Simulation summary

r2SCAN+rVV10 run on amorphous SiO2 with a surface OH density of 4.1 nm⁻², band of the antisymmetric N-C stretch of CH3 bonded to N (mixed with the rock of CH3 bonded to N; one mode per cell) at the reacting site after the step O-H* + SiMe3(NMe2) → O-SiMe2(NMe2)* + CH4, lateral cell size 1.5 nm² (remark: one small patch, and a learned potential made the glass; noisy force constants; the product may have lower forms) finished: Cartesian harmonic force constant k coupling the two atoms along their bond = 18.3 eV/Å², share of the assigned vibration in the band = 33 %
r2SCAN+rVV10 run on hydroxyl-terminated beta-Ga2O3(010) with 5.8 terminal and 5.8 bridged OH per nm², band of the Ga-O stretch of OH bonded to Ga (the highest in wavenumber of 3 such; 4 modes per cell), lateral cell size 1.4 nm² (remark: noisy force constants) finished: Cartesian harmonic force constant k coupling the two atoms along their bond = 17.9 eV/Å², share of the assigned vibration in the band = 73 %
r2SCAN+rVV10 run on AlN(10-10) fully covered with Al–NH2 and N–H groups (one adsorbate per top-layer Al or N), band of the antisymmetric N-H stretch of weakly hydrogen-bonded NH2 bonded to Al and Hf (one mode per cell) at the reacting site after the step N-H* + Hf(NMe2)4 → N-Hf(NMe2)3* + HNMe2, lateral cell size 0.9 nm² (remark: noisy force constants; the product may have lower forms) finished: Cartesian harmonic force constant k coupling the two atoms along their bond = 38.3 eV/Å²